* hydroxylated anatase TiO2(001), with 4.7 terminal OH per nm², F atom (bonded to Ti of the surface; one of 2 alike) of reacted F2 (split into 2 × F (on Ti)), coverage 0.78 per nm²: r²SCAN+rVV10 (remark: the real surface's full reconstruction is left out; other products may be lower) F(adsorbate)-Ti(surface) bond distance 1.77 angstrom, z coordinate relative to the highest non-hydrogen atom of the slab without adsorbate 0.4 angstrom